Calculated properties

| Compound | Space group | Method | Electric field gradient Vzz at P [×10²¹ V/m²] | Electric field gradient asymmetry η at the phosphorus nucleus | Electric field gradient Vzz at H [×10²¹ V/m²] | Electric field gradient asymmetry η at the hydrogen nucleus | H NQCC (absolute value) [MHz] | Highest nuclear quadrupole resonance frequency of hydrogen [MHz] |
|---|---|---|---|---|---|---|---|---|
| RaZnPH | P3m1 | DFT (r2SCAN) | -5.33 | 0.00 | 0.34 | 0.00 | 0.024 | 0.018 |